{"compound": "ilmenite-type MgSnO3", "space_group": "R-3", "method": "hybrid DFT (HSE06)", "calculated lowest direct band-gap energy E_dir [eV]": 4.665}
{"compound": "barium tin zirconium oxide (Ba₂SnZrO₆)", "space_group": "P4/mmm, tetragonal", "method": "DFT (PBEsol)", "formation enthalpy [eV atom⁻¹]": -2.90}
{"compound": "KSrBr3", "space_group": "P4/mbm", "method": "DFT (PBE)", "mean atomic volume [A^3/atom]": 40.0}
{"compound": "As₄SeO", "space_group": "Pc, monoclinic", "system": "under 3 GPa pressure", "method": "rev-vdW-DF2", "electronic DOS in a window of about ±0.4 eV centered on the Fermi energy [states/eV per atom]": 0.321}